Crystal	Space group	System	Theory	Computed band gap [eV]	experiment
tetragonal TlInTe2	I4/mcm, No. 140	pressure: 1.5 GPa	GGA-PBEsol	0.0	TlInTe2 (I4/mcm) at ambient pressure: band gap = 0.86 eV (indirect)